1. WSSe [P3m1], ultrathin sheet, 2 monolayers: PBE+D3(BJ) directionally averaged hole effective mass (harmonic mean) 0.724 m_0
2. TaNb2VO8 [P-1]: WC net magnetization 0.27 μB per atom